Calculated properties

Compound; Symmetry; Case; Method; Remark; Result
zinc-blende boron monoarsenide; -; Sc dopant on a B site, M_tot = 1 μ_B at q = +1, M_tot = 0 μ_B at q = 0; HISS; "it has rearranged away from the named sites; one vibration describes it poorly; from an extrapolated curve; such barriers missed their lab check, and real ones can be far lower"; "classical capture barrier from the configuration-coordinate curves (hole capture at charge 0) 0.06 eV; Marcus capture barrier (hole capture at charge 0) 0.02 eV"
SiO2(101) (α-cristobalite, 4.9 single silanols/nm²); -; "band of the Si-O stretch of OH bonded to Si (mixed with the motion of the slab's own bonds; bend of OH bonded to Hf and Si; 5 modes per cell) at the reacting site after the step O-H* + Hf(OMe)4 → O-Hf(OMe)3* + MeOH, cell covering 1.6 square nanometres"; rev-vdW-DF2; "not checked against measurements; the product may have lower forms"; infrared intensity (per cell, field normal to the surface) 150 km/mol
reaction Co(iPr-amd)2* → Co(CH3CH(CH3)NC(CH3)NC(CH3)CH3)(iPr-amd)* + H* on Co/Si-terminated CoSi(100) precovered with 1.9 N(CH3)2 per nm²; -; 1.56 nm² cell, iPr-amd: N,N'-diisopropylacetamidinate; optB88-vdW//rev-vdW-DF2; "the same calculation in rev-vdW-DF2 missed its lab check on clean surfaces' barriers; close to its periodic image, so may depend on the cell's size; the barrier may be far too high, as the path may not begin at the reactant's lowest pose"; activation barrier from the adsorbed reactant 2.15 eV
nickel disilicide (NiSi2); Fm-3m; vacancy-mediated Co diffusion, Co substituting for Si together with an Si vacancy as the initial state, whose lowest-energy solute-vacancy complex places Co on an Ni site; RPBE on r2SCAN geometries; "the same calculation in r2SCAN missed its lab check; an upper bound"; activation energy of diffusion at a fixed vacancy concentration 1.43 eV
rutile stannic oxide; -; Ni dopant on a Sn site, charge +1, spin 1/2, about C2v symmetry, nucleus: Ni with 6 O at 1.85 to 1.93 Å, part of the defect, 1.93 Å from the atom with the most spin; r2SCAN on HSE06 geometries; not checked against measurements; quadrupole coupling eQVzz/h of ⁶¹Ni -3.88 MHz
bixbyite In2O3 exposing an adsorbate-free (111) plane; -; "surface O atom (bonded to O and 2 In; 0.2 Å below the adsorbate-free surface's top heavy atom) beside reacted F2 (split into 2 × F (on In)), adsorption density 0.56 nm⁻²"; r2SCAN on r2SCAN+rVV10 geometries; other products may be lower; Bader charge of O (ground state) -0.65 e
monoclinic ZrO2; P21/c; Co on Zr's site, charge +2, spin 5/2, about C1 symmetry, nucleus: O with 1 Co at 1.92 Å and 3 Zr at 2.21 to 2.40 Å, 1.92 Å from the atom with the most spin; DD-PBE0 on HSE06 geometries; "a lower, rearranged state exists; the ground state is unsure"; "isotropic ¹⁷O hyperfine coupling a -3.89 MHz; axial ¹⁷O hyperfine coupling b (A∥ = a + 2b) 1.66 MHz; quadrupole coupling eQVzz/h of ¹⁷O -4.31 MHz; net spin on the atom (in its Voronoi cell) 0.071 electrons"
monoclinic HfO2; P21/c; Ca on Hf's site next to N on O's site, charge +2, spin 1/2, on the O site with 3 Hf at a mean 2.08 Å, about C1 symmetry, nucleus: O with 1 N at 1.36 Å, 2 Hf at 2.12 to 2.40 Å and 1 Ca at 2.29 Å, 1.36 Å from the atom with the most spin; DFT-HSE06; -; net p spin on the atom (in its PAW sphere) 0.089 electrons